DFT results

Zn3PbTe4 in P-43m, No. 215 was studied in TPSS, where its excess enthalpy over a mechanical mixture of F-43m ZnTe and F-43m PbTe equals 87.62 meV/atom.

Within LDA, ZnPbTe2 in P-4m2 (remark: doubtful: the cell and its end members may not have kept one structure) is found to have an excess enthalpy over a mechanical mixture of F-43m ZnTe and F-43m PbTe of 63.28 meV/atom.